Computed values

Calculations on the surface reaction CH3OH_ads → CH2OH_ads + H_ads on single-crystal Mo(111) with RPBE//rev-vdW-DF2 (remark: not checked against measurements) yield a reaction energy for separately adsorbed reactants and products of -0.07 eV.

With HSE06 ΔSCF, we obtain for an N atom (bonded to 3 Si at 1.67 to 1.74 Å; 5.7 Å into the amorphous Si3N4 from the interface) in a stack of amorphous Al2O3 on amorphous Si3N4 (remark: atoms' shifts narrowly missed their lab check; one small model of the interface) a N 1s core-level shift with respect to the mean binding energy in the a-Si3N4 interior of -0.01 eV.

Calculations on a Zn atom (bonded to 4 O; 3.81 Å from the defect) at interstitial H (charge -1; as H on metal; nearest metals Zn at 1.7 Å, Zn at 1.8 Å, In at 2.6 Å, In at 2.9 Å and Ga at 3.0 Å) in amorphous In-Ga-Zn-O (In:Ga:Zn = 5:1:6) with r2SCAN (remark: not checked against measurements; a learned potential made the glass; usually not the lowest form at this charge; without the cell's charged background, about 0.2 eV higher per unit of positive charge; with the core hole its sign may differ) yield a Zn 1s binding energy shift in the initial-state approximation, relative to the Zn mean in the pristine film of 0.18 eV and a Zn 1s binding energy shift without final-state effects, relative to the same atom in the absence of the defect of -0.18 eV.

With ωB97M-V//ωB97X-D3(BJ), we obtain for gaseous Ta(OMe) (name: methoxotantalum) (remark: a ground state's spin is unsure) a cation relaxation energy (E_relaxed − E_neutral geometry) of -0.08 eV.

With r²SCAN ΔSCF, we obtain for a W atom (bonded to 1 Si at 2.36 Å and 10 W at 2.66 to 3.26 Å; in the electrode's outer plane) in a stack of amorphous SiO2 layer between (110)-oriented tungsten electrodes with an additional 1.8 oxygen atoms per square nanometre (remark: atoms' shifts narrowly missed their lab check; one small model of the interface; the stack has a lower, rebuilt form) a W 4f7/2 CEBE (zero at EF, scale calibrated to one measured line) of 30.62 eV and a W 4f core-level shift relative to the mean binding energy inside the electrode of -0.49 eV.

With RPBE//r²SCAN+rVV10, we obtain for the reaction Ge2H6(g) → GeH3* + GeH3* (dissociative adsorption; the two halves go to facing atoms of two dimer rows) at whichever two nearby dimer atoms give the lowest path (bare Ge and bare Ge) on clean Ge(001)-2×1, strained by −1.5% in its plane (2.48 nm² cell) (remark: r2SCAN+rVV10 missed its lab check on barriers; a lower path may exist) a barrier height referenced to the adsorbed state of 0.86 eV, a transition-state energy relative to the separated reactants of 1.00 eV, a reverse activation barrier Ea(rev) of 1.56 eV and an overall barrier height, largest energy difference between any state and a later, higher one of 1.00 eV.

Calculations on a loss peak (mostly the Si-O stretch of O bonded to Hf and Si) in the infrared difference spectrum (after less before, reacting groups only, field normal to the surface, 20 cm-1 line width) of the step O-H* + (O)2HfCl2* → (O)3HfCl* + HCl (earlier: HfCl4 binds at O-H and loses Cl as HCl, then the grafted group loses Cl as HCl to another O-H) on amorphous SiO2 surface with 4.1 OH groups per nm² (1.5 nm² surface cell) with r²SCAN+rVV10 (remark: such values missed their lab check in r2SCAN+rVV10; one small patch, and a learned potential made the glass; the product may have lower forms) yield a harm. freq. of 1122 1/cm.

With r2SCAN, we obtain for a Ga atom (neighbours O at 1.78, 1.86 and 1.90 Å; H at 1.60 Å; nearest metal Zn at 3.02 Å; 1.6 Å from the defect) at an O vacancy holding one H (charge +1; as H on metal; the missing O was bonded to 2 In and 2 Ga; nearest metals Ga at 1.9 Å, In at 2.2 Å, Ga at 2.6 Å, In at 2.8 Å and In at 3.5 Å) in amorphous InGaZnO4 (cooled at 270 K/ps) (remark: not checked against measurements; a learned potential made the glass; without the cell's charged background, about 0.2 eV higher per unit of positive charge; with the core hole its sign may differ) a Ga 1s binding energy shift in the initial-state approximation, relative to the Ga mean in the pristine film of -0.33 eV and a Ga 1s binding energy shift without final-state effects, relative to the same atom in the absence of the defect of -0.13 eV.

With LAK ΔSCF on r²SCAN geometries, we obtain for an In atom (neighbours O at 2.10, 2.19, 2.22, 2.27 and 2.28 Å; H at 1.89 Å; nearest metal In at 3.24 Å; 1.89 Å from the defect) at an O vacancy holding two H (charge 0; as two H on metals; the missing O was bonded to 2 In and 2 Zn; nearest metals In at 2.2 Å, In at 2.2 Å, Zn at 2.6 Å, Zn at 3.1 Å and In at 3.7 Å) in amorphous In-Ga-Zn oxide (In:Ga:Zn = 2:1:2) (remark: not checked against measurements; a learned potential made the glass) an indium 3d core-level binding energy minus its mean value in the film without defects of -0.07 eV.

Calculations on an O atom (bonded to 2 In and 2 Ga; 3.49 Å from the defect) at an O vacancy (charge 0; the missing O was bonded to 2 In and 1 Ga; nearest metals In at 1.6 Å, In at 1.8 Å, In at 2.7 Å, Ga at 2.8 Å and Ga at 3.4 Å) in amorphous In-Ga-Zn-O (In:Ga:Zn = 2:1:1) with r2SCAN (remark: such values missed their lab check; a learned potential made the glass) yield a ¹⁷O NMR quadrupolar coupling parameter C_Q of -2.63 MHz and a quadrupole asymmetry parameter η of 0.57.

Calculations on a-In2O3 containing one V_O (simulation cell of 180 atoms, sample ID 6) with DD-PBE0 + transition-state theory with r²SCAN prefactors (remark: a learned potential made the glass; not checked against measurements; the highest saddle's energy is only estimated; corrected for the glass's own relaxation) yield an Ea from an Arrhenius fit of the defect diffusivity over 100–400 °C, charge state +2 of 1.08 eV and a log10 of the Arrhenius prefactor of the diffusivity in cm²/s for charge +2 between 100 and 400 °C of -1.3.

With PBE0-D3(BJ)//ωB97X-D3(BJ), we obtain for the gas-phase dissociative electron attachment e⁻ + ZnMe(Me-amd) → Zn(Me-amd)⁻ (rearranged) + CH3 (Me-amd: N,N'-dimethylacetamidinato) (remark: not checked against measurements) a thermochemical threshold Eth(0 K) of 1.77 eV.

With optB86b-vdW on r²SCAN geometries, we obtain for La on Al's site in Al3Sc in Pm-3m (rich limits set by the pure elements or spontaneous vacancies, ignoring other compounds) (remark: not checked against measurements) an E_sol(La), Al-rich, μ_La = E_bulk(La) of 2.83 eV and an E_sol(La), Sc-rich, μ_La = E_bulk(La) of 2.19 eV.

Calculations on dissociative electron attachment to gas-phase W(CO)3(N2) producing W(CO)2(N2)⁻ and CO with r²SCAN-D4//ωB97X-D3(BJ) (remark: not checked against measurements) yield a thermochemical threshold Eth(0 K) of 0.78 eV.

Calculations on gaseous Ti(OH)4 with PBE0-D3(BJ) yield a Ti-O bond length (central atom to ligand) of 1.802 Å, an IAO net atomic charge on the central titanium atom of 1.58 e and a QTAIM charge on the central Ti of 2.36 e.

With r2SCAN, we obtain for Si at the [1-100](11-24) STGB in hcp Ru (tilt axis [1-100], boundary plane (11-24)) (most favorable interstitial site, 1 solute per 0.65 nm² of boundary) (remark: this method missed its lab check) an energy of the segregated solute minus that of the solute on a substitutional site in bulk Ru of -1.17 eV.